Calculated properties

1. Co3Si(101) [I4/mcm], slab thickness = 4.0 Å: SevenNet-0 (machine-learned potential) (remark: doubtful) E_surf 1.75 J/m^2
2. MgNbRuAl(110) [F-43m], slab thickness = 4.4 Å: hybrid DFT (HSE06) (remark: doubtful: it includes the strain energy of another functional's geometry) E_surf 1.87 J/m^2
3. Ga2SbS4(100) [I4/m], slab thickness = 14.4 Å: DFT (r2SCAN) E_surf 0.19 J/m^2
4. NiAg8(110) [I4/mmm], slab thickness = 18.0 Å: BEEF-vdW (remark: doubtful: it includes the strain energy of another functional's geometry) E_surf 0.79 J/m^2
5. NbRhNi(100) [Amm2], slab thickness = 9.6 Å: DFT (PBEsol) E_surf 2.64 J/m^2
6. Co3NiCu3(100) [I4mm], slab thickness = 6.2 Å: DFT (r2SCAN) E_surf 2.21 J/m^2
7. Sc3P2(010) [Pnma], slab thickness = 5.6 Å: DFT (r2SCAN) E_surf 1.73 J/m^2
8. Ni3Sn2Sb [Cmcm], (110) surface, 11.8 Å film: r2SCAN+rVV10 E_surf 1.54 J/m^2
9. Ba3Zn4Ge2(010) [C2/m], slab thickness = 6.6 Å: r2SCAN+SOC (remark: doubtful: it includes the strain energy of another functional's geometry) E_surf 0.75 J/m^2
10. MgScHfFe [P4mm], (110) surface, 8.6 Å film: HSE12+SOC (remark: doubtful: it includes the strain energy of another functional's geometry) E_surf 1.52 J/m^2
11. Ir4Ni5(110) [I4/mmm], slab thickness = 11.0 Å: r2SCAN+rVV10 (remark: doubtful: it includes the strain energy of another functional's geometry) E_surf 3.13 J/m^2
12. Zn2GeTe4(101) [I-42m], slab thickness = 16.0 Å: DFT (PBEsol) E_surf 0.30 J/m^2
13. CoNiGe(100) [Pmc21], slab thickness = 9.4 Å: r2SCAN+rVV10 (remark: doubtful: it includes the strain energy of another functional's geometry) E_surf 1.79 J/m^2
14. TaNbNi(110) [Fmmm], slab thickness = 6.3 Å: HSE12s (remark: doubtful: it includes the strain energy of another functional's geometry) E_surf 2.81 J/m^2
15. InAl8(001) [I4/mmm], slab thickness = 4.0 Å: DFT (PBEsol) E_surf 1.00 J/m^2
16. Hf2TiMoN2 [Amm2], (010) surface, 3.7 Å film: PET-OMAD-S (machine-learned potential) E_surf 2.45 J/m^2